Calculated properties

Within DFT-r2SCAN, a-(In2O3)0.399(SnO2)0.364(WO3)0.238 (remark: a learned potential made the glass) is found to have a zero-frequency dielectric constant of 16.0.
Within DFT-r2SCAN, a-(TiO2)0.6(Al2O3)0.25(HfO2)0.15 (remark: a learned potential made the glass) is found to have a zero-frequency dielectric constant of 19.8.